First-principles data

When Ge8NiSc4 in Pmm2 is calculated with r2SCAN meta-GGA, the permittivity at 633 nm (ε1) is 0.13 and the permittivity at 633 nm (ε2) is 22. We ran r2SCAN meta-GGA on BCdF6Na in C2 and found that its hole mass (at 16° from the normal to the ab plane) is 1.6 m_e and its hole mass (at 16° from a) is 2.8 m_e. We ran r2SCAN+U on F6HfNi in R-3 and found that its net moment is 0.0 μB per atom. We ran r2SCAN+rVV10 shifted to the HSE06 gap on GaI2 in C2/m and found that its theoretical onset above band gap is 0.18 eV, its onset of direct absorption at 10 per μm is 3.08 eV, its direct absorption at 589 nm is 0.00 per μm and its efficiency of an ideal solar cell 0.5 μm thick by direct absorption is 11.3 %.